Q: What does MACE-MPA-0 (machine-learned potential) give for tetragonal AgHfPd₂ [P4/mmm, No. 123] (remark: without LO-TO splitting)?
A: The maximum zone-center phonon frequency (no LO-TO splitting) is 154 cm^-1.

Task: estimate the SevenNet-l3i5 (machine-learned potential) result for PdPtH6 [R-3] (+1.6% biaxial strain in the (10-10) plane, other dimensions held) (remark: without LO-TO splitting).
Answer: maximum zone-center phonon frequency (no LO-TO splitting) 1516 cm^-1

Task: estimate the r²SCAN+D3(BJ) result for monoclinic HfS₈SnTa₂ [P2/m, No. 10] (remark: without LO-TO splitting).
Answer: maximum zone-center phonon frequency (no LO-TO splitting) 359 cm^-1

Task: estimate the r²SCAN+D3(BJ) result for monoclinic diarsenic triselenide [P2₁/c, No. 14] ((010) in-plane biaxial strain of +2.25%, no out-of-plane cell relaxation) (remark: without LO-TO splitting).
Answer: maximum zone-center phonon frequency (no LO-TO splitting) 282 cm^-1

Task: estimate the DFT (PBEsol) result for B2PAs [I-42d] (-4.5% uniaxial strain along [110]) (remark: without LO-TO splitting).
Answer: maximum zone-center phonon frequency (no LO-TO splitting) 823 cm^-1

Q: What does HSE06 hybrid DFT give for cubic MoV₂W [Fm3̄m, No. 225] (remark: without LO-TO splitting)?
A: The maximum zone-center phonon frequency (no LO-TO splitting) is 301 cm^-1.

Task: estimate the HSE06 hybrid DFT result for tetragonal C₅Sn₄ [I4/m, No. 87] (remark: without LO-TO splitting).
Answer: maximum zone-center phonon frequency (no LO-TO splitting) 546 cm^-1

Task: estimate the r2SCAN meta-GGA result for monoclinic AuCuNa₂Se₂ [C2/m, No. 12] (remark: without LO-TO splitting).
Answer: maximum zone-center phonon frequency (no LO-TO splitting) 323 cm^-1

Task: estimate the DFT (PBEsol) result for RhCu [P4mm] (remark: without LO-TO splitting).
Answer: maximum zone-center phonon frequency (no LO-TO splitting) 266 cm^-1

Q: What does r2SCAN meta-GGA give for rhombohedral CuNiSn₄ [R3̄m, No. 166] (remark: without LO-TO splitting)?
A: The maximum zone-center phonon frequency (no LO-TO splitting) is 159 cm^-1.

Task: estimate the DFT (PBEsol) result for monoclinic As₄Rh₄SSe₃ [Cm, No. 8] (remark: without LO-TO splitting).
Answer: maximum zone-center phonon frequency (no LO-TO splitting) 336 cm^-1

Task: estimate the r2SCAN meta-GGA result for diamond (carbon) (applied [001]–[110] shear of +2.25%) (remark: without LO-TO splitting).
Answer: maximum zone-center phonon frequency (no LO-TO splitting) 1354 cm^-1
Experimentally, unstrained C (diamond, Fd-3m) has a highest zone-centre phonon of 1332 cm⁻¹ (single crystal, Raman).

Task: estimate the DFT (PBEsol) result for orthorhombic Se₄Si₃ [Pbam, No. 55] (uniaxially strained by -1.6% along [010]) (remark: without LO-TO splitting).
Answer: maximum zone-center phonon frequency (no LO-TO splitting) 387 cm^-1

Task: estimate the DFT (PBEsol) result for tetragonal AgAl₂BaGe [I4mm, No. 107] (remark: without LO-TO splitting).
Answer: maximum zone-center phonon frequency (no LO-TO splitting) 274 cm^-1

Q: What does r2SCAN meta-GGA give for Al2S2Te [I41md] (remark: without LO-TO splitting)?
A: The maximum zone-center phonon frequency (no LO-TO splitting) is 479 cm^-1.

Task: estimate the HSE06 hybrid DFT result for hexagonal Cu₂Ga₃La [P6/mmm, No. 191] (remark: without LO-TO splitting).
Answer: maximum zone-center phonon frequency (no LO-TO splitting) 242 cm^-1

Q: What does DFT (PBEsol) give for tetragonal Pb₅SSe₃Te [I4mm, No. 107] (uniaxially strained by -1.5% along [001]) (remark: without LO-TO splitting)?
A: The maximum zone-center phonon frequency (no LO-TO splitting) is 193 cm^-1.

Task: estimate the DFT (PBEsol) result for Cu2Ir [Cmcm] (remark: without LO-TO splitting).
Answer: maximum zone-center phonon frequency (no LO-TO splitting) 237 cm^-1

Task: estimate the r2SCAN meta-GGA result for tetragonal BrCd₂ClCs₂F₄ [I4mm, No. 107] (remark: without LO-TO splitting).
Answer: maximum zone-center phonon frequency (no LO-TO splitting) 416 cm^-1

Task: estimate the rVV10 result for rhombohedral As₂GeS₂Te₂ [R3m, No. 160] (remark: without LO-TO splitting).
Answer: maximum zone-center phonon frequency (no LO-TO splitting) 254 cm^-1

Q: What does r2SCAN meta-GGA give for tetragonal CsI₃Li₂ [P4̄m2, No. 115] (4 GPa) (remark: without LO-TO splitting)?
A: The maximum zone-center phonon frequency (no LO-TO splitting) is 394 cm^-1.

Q: What does MACE-MPA-0 (machine-learned potential) give for monoclinic BGa₂NP₂ [Cm, No. 8] (remark: without LO-TO splitting)?
A: The maximum zone-center phonon frequency (no LO-TO splitting) is 586 cm^-1.

Q: What does DFT (PBEsol) give for trigonal CGeSi [P3m1, No. 156] (remark: without LO-TO splitting)?
A: The maximum zone-center phonon frequency (no LO-TO splitting) is 717 cm^-1.

Task: estimate the PET-MAD-S 1.6 (machine-learned potential) result for Y3Au3Ag3Al2Ga [Imm2] (+3.6% uniaxial strain along [001], other dimensions held) (remark: without LO-TO splitting).
Answer: maximum zone-center phonon frequency (no LO-TO splitting) 201 cm^-1